First-principles data

Task: estimate the DFT-HSE06 result for interstitial N in Dy2O3 in Ia-3 (remark: the guest may have taken a host atom's site).
Answer: distance from the N atom to its nearest neighbour, Dy (charge -3) 2.14 Å